Computed values

r²SCAN run on MnPd₈Ge₂ (C2/m) finished: formation enthalpy = -0.40 eV per atom
r²SCAN run on AlTa₄S₈ (F4̄3m) finished: formation enthalpy = -1.22 eV per atom
r²SCAN run on Ba3GdRu2O9 (P63/mmc) finished: formation enthalpy = -2.49 eV per atom
r²SCAN run on ScPd₃Ga (Cmcm) finished: formation enthalpy = -0.79 eV per atom
r²SCAN run on ordered Sr₃In₀.₅Al₀.₅ (I4/mmm) finished: formation enthalpy = -0.17 eV per atom
r2SCAN+U+rVV10 run on NaHgMnCl₆ (C2/c) finished: formation enthalpy = -1.25 eV per atom
r²SCAN run on Nb₅Ni (Cmmm) finished: formation enthalpy = 0.00 eV per atom
r2SCAN+rVV10 run on Cs2NaTmBr6 (Fm-3m) finished: formation enthalpy = -2.11 eV per atom